LiCoC2O6 (R-3) / DFT (PBEsol) / hole mass (harmonic mean over directions) 4.121 m_e / shear modulus (Hill average) 59.29 GPa / Young's modulus (Hill average) 145.6 GPa / elastic constant C11 270.2 GPa / elastic constant C12 46.72 GPa
BeTiIrAl (F$\bar{4}$3m, No. 216) / mBJ+SOC / hole mass (harmonic mean over directions) 0.692 m_e
La2FeAlO6 (C2/m), +2% biaxial strain in the (001) plane / DFT (r2SCAN) (remark: doubtful) / hole mass (harmonic mean over directions) 1.766 m_e
SnC$_{2}$N$_{2}$Se$_{2}$ (P$\bar{1}$, No. 2), at 2 GPa / rev-vdW-DF2 (remark: doubtful) / hole mass (harmonic mean over directions) 0.812 m_e
zircon-type HfSiO$_{4}$ / GLLB-SC / hole mass (harmonic mean over directions) 2.431 m_e
hexagonal Gd$_{2}$O$_{3}$, +1.6% biaxial strain parallel to (11$\bar{2}$0), zero out-of-plane strain / DFT (PBEsol) / hole mass (harmonic mean over directions) 1.002 m_e / largest spin moment on one atom 6.780 μB / energy relative to the unstrained cell 5.963 meV/atom / mean in-plane stress, positive in tension 4.577 GPa
Pb$_{4}$HgSe$_{5}$ (R$\bar{3}$m, No. 166) / DFT (r2SCAN) / hole mass (harmonic mean over directions) 0.337 m_e
BiSO (I4/mmm, No. 139) / HLE17 / hole mass (harmonic mean over directions) 0.449 m_e
lithium niobate-type MgTiO$_{3}$, +2.25% strain applied along the [1$\bar{1}$00] axis / DFT (PBEsol) / hole mass (harmonic mean over directions) 1.971 m_e / energy relative to the unstrained cell 3.693 meV/atom / uniaxial stress, positive in tension 5.105 GPa
GeSi$_{2}$O$_{6}$ (C222, No. 21), +1.6% biaxial strain parallel to (001), zero out-of-plane strain / DFT (r2SCAN) (remark: doubtful) / hole mass (harmonic mean over directions) 2.855 m_e
WS$_{3}$ (Pbcn, No. 60), at 0.5 GPa / rev-vdW-DF2 / hole mass (harmonic mean over directions) 1.273 m_e
Cd$_{2}$Mg$_{4}$S$_{3}$Se$_{3}$ (P3m1, No. 156) / EV93 / hole mass (harmonic mean over directions) 0.546 m_e